Calculated properties

| Crystal | Symmetry | System | Theory | Result |
|---|---|---|---|---|
| ZrIBr2 | Amm2 | Te substituting for Br (Te_{Br}) (site 1 of 3), 1-in-16 replacement | r2SCAN+D3(BJ) | lattice parameter along the a axis 6.356 angstrom; length of lattice vector b 12.39 angstrom; unit-cell parameter c 7.007 angstrom; average of the 2 shortest interatomic distances from the doping site 2.771 angstrom; change in cell volume per atom 0.182 % |
| CoNi3Cu2Al6 | P4mm | Hg substituting for Al (Hg_{Al}) (site 2 of 6), x_Hg = 16.7% | DFT (PBEsol) | lattice parameter along the a axis 2.912 angstrom; unit-cell parameter c 17.73 angstrom; average of the 14 shortest interatomic distances from the doping site 2.847 angstrom; change in cell volume per atom 4.296 % |
| Mg3Cd3Se2Te4 | P3m1 | Zn substituting for Mg (site 2 of 3), 1 in 9 | r2SCAN meta-GGA | lattice parameter along the a axis 4.477 angstrom; unit-cell parameter c 21.90 angstrom; average of the 4 shortest interatomic distances from the doping site 2.614 angstrom; change in cell volume per atom -0.822 % |
| Ti2In3 | P4/m | Zr substituting for Ti (Zr_{Ti}), 1-in-12 replacement | r2SCAN meta-GGA | lattice parameter along the a axis 6.783 angstrom; unit-cell parameter c 4.335 angstrom; average of the 12 shortest interatomic distances from the doping site 3.089 angstrom; change in cell volume per atom 1.046 % |